DFT results

Compound, System, Theory, Remark, Result
non-crystalline SiBCN with 8 atom % H (represented by Si28B24N54C8H10), "reaction Si-N + HBr → Si-Br + H-N of one molecule with one Si-N bond, at one 1.67 Å bond picked as typical, with the attacked Si bonded to 3 N and 1 C, and the leaving N to 3 Si at angles of 124° and 140° to the bond", r²SCAN+rVV10, this method missed its lab check on reaction energies; the glass is a bond-switching model; other bonds change too; this glass's gap and easiest reactions may be those of defects; the attacked bond doesn't fully break, "free energy of reaction (each gas at 1 bar, 25 °C) 5.66 eV; free energy of reaction (each gas at 1 bar, 400 °C) 6.32 eV; free energy of reaction (each gas at 1 bar, 900 °C) 7.17 eV"
a-Al2SiO5, "reaction Al-O + HCl → Al-Cl + H-O of one molecule with one Al-O bond, at one 1.92 Å bond picked for a low transition state, with the attacked Al bonded to 5 O, and the leaving O to 3 Al at angles of 124° and 127° to the bond", r²SCAN+rVV10, this method missed its lab check on reaction energies; a learned potential made the glass; the search is unsure in glasses with a metal, "free energy of reaction (each gas at 1 bar, 25 °C) -0.39 eV; free energy of reaction (each gas at 1 bar, 400 °C) 0.21 eV; free energy of reaction (each gas at 1 bar, 900 °C) 0.99 eV"
a-MgAl2O4, "reaction Al-O + HF → Al-F + H-O of one molecule with one Al-O bond, at one 1.74 Å bond picked as typical, with the attacked Al bonded to 4 O, and the leaving O to 2 Al and 1 Mg at angles of 94° and 122° to the bond", r²SCAN+rVV10, this method missed its lab check on reaction energies; a learned potential made the glass; other bonds change too; the search is unsure in glasses with a metal; the molecule falls apart with no barrier; the attacked bond doesn't fully break; includes a lasting rearrangement of the glass, "free energy of reaction (each gas at 1 bar, 25 °C) 0.16 eV; free energy of reaction (each gas at 1 bar, 400 °C) 0.73 eV; free energy of reaction (each gas at 1 bar, 900 °C) 1.46 eV"
amorphous Na2Si2O5, "reaction Na-O + HF → Na-F + H-O of one molecule with one Na-O bond, at one 2.39 Å bond picked as typical, with the attacked Na bonded to 4 O, and the leaving O to 1 Si and 5 Na at angles of 80°, 81°, 105°, 117° and 155° to the bond", r²SCAN+rVV10, this method missed its lab check on reaction energies; a learned potential made the glass; other bonds change too; the search is unsure in glasses with a metal; the molecule falls apart with no barrier, "free energy of reaction (each gas at 1 bar, 25 °C) -0.53 eV; free energy of reaction (each gas at 1 bar, 400 °C) 0.06 eV; free energy of reaction (each gas at 1 bar, 900 °C) 0.83 eV"
"phosphosilicate glass (P/Si molar ratio 0.125, simulated as Si32P4O74)", "reaction Si-O + CH3OH → Si-OCH3 + H-O of one molecule with one Si-O bond, at one 1.62 Å bond picked as typical, with the attacked Si bonded to 4 O, and the leaving O to 2 Si at an angle of 131° to the bond", r²SCAN+rVV10, this method missed its lab check on reaction energies; the glass is a bond-switching model, "free energy of reaction (each gas at 1 bar, 25 °C) 1.17 eV; free energy of reaction (each gas at 1 bar, 400 °C) 1.88 eV; free energy of reaction (each gas at 1 bar, 900 °C) 2.79 eV"
a-Nb2O5, "reaction Nb-O + H2S → Nb-SH + H-O of one molecule with one Nb-O bond, at one 2.01 Å bond picked as typical, with the attacked Nb bonded to 5 O, and the leaving O to 2 Nb at an angle of 141° to the bond", r²SCAN+rVV10, this method missed its lab check on reaction energies; a learned potential made the glass; the search is unsure in glasses with a metal; the attacked bond doesn't fully break, "free energy of reaction (each gas at 1 bar, 25 °C) 1.40 eV; free energy of reaction (each gas at 1 bar, 400 °C) 1.99 eV; free energy of reaction (each gas at 1 bar, 900 °C) 2.72 eV"
a-Hf2Si2O5N2, "reaction Hf-O + HCl → Hf-Cl + H-O of one molecule with one Hf-O bond, at one 1.97 Å bond picked as typical, with the attacked Hf bonded to 4 O and 2 N, and the leaving O to 2 Hf at an angle of 132° to the bond", r²SCAN+rVV10, this method missed its lab check on reaction energies; a learned potential made the glass; other bonds change too; the search is unsure in glasses with a metal; the molecule falls apart with no barrier; the attacked bond doesn't fully break, "free energy of reaction (each gas at 1 bar, 25 °C) 0.93 eV; free energy of reaction (each gas at 1 bar, 400 °C) 1.55 eV; free energy of reaction (each gas at 1 bar, 900 °C) 2.35 eV"
a-La2Si2O7, "reaction Si-O + H2S → Si-SH + H-O of one molecule with one Si-O bond, at one 1.58 Å bond picked for a low product, with the attacked Si bonded to 4 O, and the leaving O to 1 Si and 2 La at angles of 103° and 147° to the bond", r²SCAN+rVV10, this method missed its lab check on reaction energies; a learned potential made the glass; other bonds change too; the search is unsure in glasses with a metal; the molecule falls apart with no barrier; the attacked bond doesn't fully break, "free energy of reaction (each gas at 1 bar, 25 °C) 1.22 eV; free energy of reaction (each gas at 1 bar, 400 °C) 1.90 eV; free energy of reaction (each gas at 1 bar, 900 °C) 2.76 eV"
a-Ta3N5, "reaction Ta-N + HBr → Ta-Br + H-N of one molecule with one Ta-N bond, at one 1.94 Å bond picked for a low product, with the attacked Ta bonded to 5 N, and the leaving N to 3 Ta at angles of 100° and 102° to the bond", r²SCAN+rVV10, this method missed its lab check on reaction energies; a learned potential made the glass; other bonds change too; the search is unsure in glasses with a metal; the molecule falls apart with no barrier; the attacked bond doesn't fully break, "free energy of reaction (each gas at 1 bar, 25 °C) 0.00 eV; free energy of reaction (each gas at 1 bar, 400 °C) 0.62 eV; free energy of reaction (each gas at 1 bar, 900 °C) 1.42 eV"
carbon-doped oxide (SiCOH) with one CH3 for every three Si (amorphous Si30C10O55H30 model), "reaction Si-O + HBr → Si-Br + H-O of one molecule with one Si-O bond, at one 1.63 Å bond picked as typical, with the attacked Si bonded to 3 O and 1 C, and the leaving O to 2 Si at an angle of 144° to the bond", r²SCAN+rVV10, this method missed its lab check on reaction energies; the glass is a bond-switching model; the attacked bond doesn't fully break, "free energy of reaction (each gas at 1 bar, 25 °C) 1.70 eV; free energy of reaction (each gas at 1 bar, 400 °C) 2.28 eV; free energy of reaction (each gas at 1 bar, 900 °C) 3.02 eV"
a-InGaZnO4, "reaction Zn-O + H2 → Zn-H + H-O of one molecule with one Zn-O bond, at one 2.06 Å bond picked as typical, with the attacked Zn bonded to 5 O, and the leaving O to 2 Zn and 2 In at angles of 84°, 115° and 138° to the bond", r²SCAN+rVV10, this method missed its lab check on reaction energies; a learned potential made the glass; other bonds change too; the search is unsure in glasses with a metal; reducing the cations instead may be far more favourable, "free energy of reaction (each gas at 1 bar, 25 °C) 1.67 eV; free energy of reaction (each gas at 1 bar, 400 °C) 2.18 eV; free energy of reaction (each gas at 1 bar, 900 °C) 2.87 eV"
a-As2Se3, "reaction As-Se + HF → As-F + H-Se of one molecule with one As-Se bond, at one 2.43 Å bond picked for a low product, with the attacked As bonded to 3 Se, and the leaving Se to 2 As at an angle of 88° to the bond", r²SCAN+rVV10, this method missed its lab check on reaction energies; a learned potential made the glass, "free energy of reaction (each gas at 1 bar, 25 °C) 0.38 eV; free energy of reaction (each gas at 1 bar, 400 °C) 0.89 eV; free energy of reaction (each gas at 1 bar, 900 °C) 1.52 eV"
a-ZnSnO3, "reaction Sn-O + H2O → Sn-OH + H-O of one molecule with one Sn-O bond, at one 2.15 Å bond picked for a low transition state, with the attacked Sn bonded to 6 O, and the leaving O to 2 Sn and 1 Zn at angles of 102° and 103° to the bond", r²SCAN+rVV10, this method missed its lab check on reaction energies; a learned potential made the glass; other bonds change too; the search is unsure in glasses with a metal; the attacked bond doesn't fully break, "free energy of reaction (each gas at 1 bar, 25 °C) 0.41 eV; free energy of reaction (each gas at 1 bar, 400 °C) 1.09 eV; free energy of reaction (each gas at 1 bar, 900 °C) 1.95 eV"
hydrogenated amorphous silicon carbide (SiC:H) with 42% H (modelled as Si40C44H60), "reaction Si-CH3 + H2S → Si-SH + CH4 of one molecule with one Si-CH3 bond, at one 1.89 Å bond picked as typical, with the attacked Si bonded to 4 C, and the leaving C to 3 H and 1 Si at angles of 111°, 111° and 112° to the bond", r²SCAN+rVV10, this method missed its lab check on reaction energies; the glass is a bond-switching model, "free energy of reaction (each gas at 1 bar, with the by-product removed to the gas, 25 °C) -0.77 eV; free energy of reaction (each gas at 1 bar, with the by-product removed to the gas, 400 °C) -0.70 eV; free energy of reaction (each gas at 1 bar, with the by-product removed to the gas, 900 °C) -0.61 eV"
borophosphosilicate glass with three B and two P to 14 Si (modelled as Si28B6P4O75), "reaction B-O + H2S → B-SH + H-O of one molecule with one B-O bond, at one 1.35 Å bond picked as typical, with the attacked B bonded to 3 O, and the leaving O to 1 B and 1 Si at an angle of 142° to the bond", r²SCAN+rVV10, this method missed its lab check on reaction energies; the glass is a bond-switching model, "free energy of reaction (each gas at 1 bar, 25 °C) 1.49 eV; free energy of reaction (each gas at 1 bar, 400 °C) 2.11 eV; free energy of reaction (each gas at 1 bar, 900 °C) 2.89 eV"
a-SrTiO3, "reaction Ti-O + HCl → Ti-Cl + H-O of one molecule with one Ti-O bond, at one 1.79 Å bond picked for a low transition state, with the attacked Ti bonded to 5 O, and the leaving O to 2 Ti and 1 Sr at angles of 106° and 157° to the bond", r²SCAN+rVV10, this method missed its lab check on reaction energies; a learned potential made the glass; other bonds change too; the search is unsure in glasses with a metal; the molecule falls apart with no barrier; the attacked bond doesn't fully break, "free energy of reaction (each gas at 1 bar, 25 °C) -0.31 eV; free energy of reaction (each gas at 1 bar, 400 °C) 0.30 eV; free energy of reaction (each gas at 1 bar, 900 °C) 1.09 eV"
SiO2 glass with six Si atoms per OH group (represented by Si36O75H6), "reaction Si-O + H2S → Si-SH + H-O of one molecule with one Si-O bond, at one 1.59 Å bond picked as typical, with the attacked Si bonded to 4 O, and the leaving O to 2 Si at an angle of 172° to the bond", r²SCAN+rVV10, this method missed its lab check on reaction energies; the glass is a bond-switching model; the attacked bond doesn't fully break, "free energy of reaction (each gas at 1 bar, 25 °C) 2.28 eV; free energy of reaction (each gas at 1 bar, 400 °C) 2.93 eV; free energy of reaction (each gas at 1 bar, 900 °C) 3.75 eV"
amorphous carbon-doped silicon oxide (SiCOH) with a methyl/Si molar ratio of unity (represented by Si22C22O33H66), "reaction Si-CH3 + HBr → Si-Br + CH4 of one molecule with one Si-CH3 bond, at one 1.85 Å bond picked for a low transition state, with the attacked Si bonded to 2 O and 2 C, and the leaving C to 3 H and 1 Si at angles of 111°, 111° and 113° to the bond", r²SCAN+rVV10, this method missed its lab check on reaction energies; the glass is a bond-switching model, "free energy of reaction (each gas at 1 bar, with the by-product removed to the gas, 25 °C) -1.02 eV; free energy of reaction (each gas at 1 bar, with the by-product removed to the gas, 400 °C) -0.98 eV; free energy of reaction (each gas at 1 bar, with the by-product removed to the gas, 900 °C) -0.90 eV"
a-SnO2, "reaction Sn-O + HBr → Sn-Br + H-O of one molecule with one Sn-O bond, at one 2.05 Å bond picked as typical, with the attacked Sn bonded to 6 O, and the leaving O to 3 Sn at angles of 102° and 130° to the bond", r²SCAN+rVV10, this method missed its lab check on reaction energies; a learned potential made the glass; other bonds change too; the search is unsure in glasses with a metal; includes a lasting rearrangement of the glass, "free energy of reaction (each gas at 1 bar, 25 °C) 3.23 eV; free energy of reaction (each gas at 1 bar, 400 °C) 3.87 eV; free energy of reaction (each gas at 1 bar, 900 °C) 4.70 eV"
a-Ga2O3, "reaction Ga-O + H2S → Ga-SH + H-O of one molecule with one Ga-O bond, at one 1.88 Å bond picked as typical, with the attacked Ga bonded to 4 O, and the leaving O to 3 Ga at angles of 123° and 136° to the bond", r²SCAN+rVV10, this method missed its lab check on reaction energies; a learned potential made the glass; other bonds change too; the search is unsure in glasses with a metal; the molecule falls apart with no barrier; includes a lasting rearrangement of the glass, "free energy of reaction (each gas at 1 bar, 25 °C) 2.67 eV; free energy of reaction (each gas at 1 bar, 400 °C) 3.35 eV; free energy of reaction (each gas at 1 bar, 900 °C) 4.22 eV"
amorphous GeSe2, "reaction Ge-Se + H2O → Ge-OH + H-Se of one molecule with one Ge-Se bond, at one 2.34 Å bond picked for a low transition state, with the attacked Ge bonded to 4 Se, and the leaving Se to 2 Ge at an angle of 103° to the bond", r²SCAN+rVV10, this method missed its lab check on reaction energies; a learned potential made the glass, "free energy of reaction (each gas at 1 bar, 25 °C) 0.57 eV; free energy of reaction (each gas at 1 bar, 400 °C) 1.13 eV; free energy of reaction (each gas at 1 bar, 900 °C) 1.82 eV"